Computed values

We ran r²SCAN+D4 on the (101) surface of BiLiF4 [I41/a, No. 88] (9.6 Å film) and found that its ionisation energy is 7.09 eV.

When the (110) surface of ScPdIn2 [C2/m] (4.5 Å film) is calculated with r²SCAN (remark: doubtful), the DOS within ~0.2 eV of EF is 0.660 states/eV per atom.

We ran MACE-MPA-0 (machine-learned potential) on the (11-20) surface of ZnCd3STe3 [R3m, No. 160] (6.6 Å film) and found that its γ_surf is 0.19 J m-2.

We ran r²SCAN on magnesium-site lithium in AgLaMgCa [P4mm, No. 99] (1 in 8) and found that its DOS within ~0.4 eV of EF is 0.817 states/eV per atom.

When orthorhombic NbKO3 is calculated with r²SCAN, the average electron effective mass is 0.53 mₑ.

When NiFeCoO4 [Imma, No. 74] is calculated with GGA-PBEsol (remark: doubtful), the DOS within ~0.4 eV of EF is 0.385 states/eV per atom, the spin polarization around the Fermi energy is -40.48 % and the max. atomic spin moment ms is 3.256 μ_B.

When cobalt-site rhenium in B2 GaCo [Pm-3m, No. 221] (1 in 16) is calculated with MS2 (remark: doubtful: it includes the strain energy of another functional's geometry), the substitution energy is 1.14 eV.

When tellurium-site selenium in PdTe2 [P-3m1, No. 164] (1 in 36) is calculated with GGA-PBEsol, the DOS within ~0.4 eV of EF is 0.473 states/eV per atom.

We ran DFT-LDA on the (100) surface of IrMgGe [P4/nmm, No. 129] (12.2 Å film) (remark: doubtful: it includes the strain energy of another functional's geometry) and found that its γ_surf is 1.59 J m-2.

We ran r²SCAN on the (110) surface of Ni2ScSb [Fm-3m, No. 225] (8.7 Å film) (remark: doubtful) and found that its DOS within ~0.2 eV of EF is 0.491 states/eV per atom.

When a neutral missing gallium atom in Ga3Co2Ti3 [P31m, No. 157] (24-atom cell, from the pure elements) is calculated with GGA-PBEsol, the energy of formation is 2.70 eV.

We ran PET-OMAD-S (machine-learned potential) on aluminum-site tin (site 2 of 5) in Al5In2As7 [Cm, No. 8] (1 in 15) and found that its substitution energy is 0.87 eV.